Simulation summary

[SCAN] As4SeS3Br4 (Cm): hole mass (harmonic mean over directions) = 1.757 m_e
[LDA] TlS3Cl (R3m): hole mass (harmonic mean over directions) = 2.157 m_e